DFT results

Calculations on the band of the C-C stretch of CH2 bonded to C and Si (mixed with the C-C stretch of CH3 bonded to C; one mode per cell) at the reacting site after the step O-H* + Si(nPr)Cl3 → O-Si(nPr)Cl2* + HCl on OH-terminated amorphous SiO₂ (4.1 OH nm⁻²) (lateral cell size 1.5 nm²) with GGA-PBEsol (remark: not checked against measurements; one small patch, and a learned potential made the glass; the product may have lower forms; rough, from few k-points) yield a total in-plane IR intensity per cell (both components added) of 10 km/mol.